When SnSi2CO8 (C2) is calculated with MACE-MPA-0+D3(BJ) (machine-learned potential) (remark: without LO-TO splitting), the highest zone-center phonon is 1113 cm⁻¹. When a sheet of FeSe (+2% uniaxial strain along a shortest lattice vector) is calculated with LDA (remark: doubtful; without LO-TO splitting), the highest zone-center phonon is 351 cm⁻¹. We ran rigid-ion Morse (force field) on BaCaTi2O6 (Pm) (remark: doubtful; without LO-TO splitting) and found that its highest zone-center phonon is 748 cm⁻¹. We ran PBE+D3 on PbFCl-type calcium hydride bromide ((001) in-plane biaxial strain of +2%) (remark: without LO-TO splitting) and found that its highest zone-center phonon is 989 cm⁻¹.